DFT results

Within LDA (SIESTA, on a learned potential's structure, single-ζ), the Cu Σ5(210) GB with a vacancy at its small-volume site (2× supercell) is found to have a resistance-area product of 0.1785 fΩ m².